Calculated properties

| Formula | Symmetry | Case | Theory | Remark | Result |
|---|---|---|---|---|---|
| GaIn$_{2}$N$_{2}$Sb | P3m1 | - | WC | doubtful | density of states within about 0.2 eV of the Fermi level 0.223 states/eV per atom |
| Cd$_{2}$Ta | Cmmm | - | DFT (PBE) | - | density of states within about 0.2 eV of the Fermi level 0.400 states/eV per atom |
| TiS | P63/mmc | - | DFT (PBE) | - | density of states within about 0.2 eV of the Fermi level 0.626 states/eV per atom |
| BiCuS$_{4}$Zn | I$\bar{4}$ | external pressure of 0.5 GPa | DFT-LDA | doubtful | density of states within about 0.2 eV of the Fermi level 0.438 states/eV per atom |
| Fe$_{2}$Mn$_{3}$Ni$_{5}$ | P4/mmm | +1.5% biaxial strain parallel to (001) | DFT (PBE) | - | density of states within about 0.2 eV of the Fermi level 0.862 states/eV per atom; spin polarisation near the Fermi level -58.65 %; largest spin moment on one atom 3.501 μB; energy relative to the unstrained cell 2.852 meV/atom; mean in-plane stress, positive in tension 2.947 GPa |
| TiNbN2 | P4/mmm | - | r2SCAN meta-GGA | - | density of states within about 0.2 eV of the Fermi level 0.444 states/eV per atom; mean Fermi velocity 8.129 10⁵ m/s |
| ordered In$_{0.25}$Al$_{0.75}$Sb | Pmm2 | at the lattice parameters of GaAl$_{3}$Sb$_{4}$ | DFT-LDA | - | density of states within about 0.2 eV of the Fermi level 0.578 states/eV per atom |
| IrMoO$_{5}$ | Amm2 | -1.6% biaxial strain parallel to (001) | DFT (PBEsol) | doubtful | density of states within about 0.2 eV of the Fermi level 0.246 states/eV per atom |